When an O atom (bonded to 3 Si at 1.73 to 1.80 Å; 0.2 Å from the defect's centre; 2.0 Å into the amorphous Si4O5N2 from the interface) at an N vacancy (charge +1; 1.9 Å into the amorphous Si4O5N2 from the interface) in a stack of Si4O5N2 on Si(001) is calculated with r2SCAN ΔSCF on HSE06 geometries (remark: atoms' shifts narrowly missed their lab check; one small model of the interface; atoms move off their sites), the O 1s core-level shift with respect to the mean binding energy in the interior of a-Si4O5N2 without the defect is 1.56 eV. We ran LAK with a full core hole on r2SCAN geometries on an O atom (of a hydroxyl; neighbours Zn at 2.04 Å (which has 5 O), In at 2.23 Å (5 O), In at 2.36 Å (6 O); H at 0.992 Å; 0.99 Å from the defect) at interstitial H (charge +1; as a hydroxyl; nearest metals Zn at 2.4 Å, In at 2.6 Å, Zn at 2.7 Å, In at 2.7 Å and In at 2.8 Å) in amorphous In-Zn-O with In:Zn = 5:1 (1 eV broadening, energy scale calibrated to ZnO's measured peak) (remark: such values missed their lab check; a learned potential made the glass) and found that its O K-edge onset energy (σ = 0.25 Mb) is 533.34 eV, its E_centroid (O K-edge XAS, 528–548 eV) is 539.39 eV and its position of the only O K-edge absorption peak is 538.7 eV.